Calculated properties

At the r²SCAN with HSE06 band edges level, N on O's site in kyanite-type Al2GeO5 (P-1) (site 2i at 0.25 0.51 0.73, in the growth that favours it most) (remark: further charges may be stable) shows a formation energy with Fermi level at valence band top (charge 0) of 2.96 eV and a formation energy with Fermi level at valence band top (charge -1) of 6.07 eV.

At the r²SCAN+rVV10 with HSE06 band edges level, interstitial Te in Mg2TeSe (Cm) shows a zero phonon line (electron capture at charge +2) of 2.11 eV, a relaxation energy (electron capture at charge +2) of 0.86 eV, an emission peak if radiative (electron capture at charge +2) of 1.25 eV and an emission width at 300 K (electron capture at charge +2) of 0.50 eV.

According to DFT-r2SCAN, CaIn(001) (I4/mmm, No. 139) (half a plane of Ca termination above Ca) has a surface energy of 0.94 J/m2.

According to DFT-r2SCAN, the (110) surface of V6CoGa (Pm-3) (ending in half a plane of V over 2 V and CoGa) has a work function of 4.12 eV.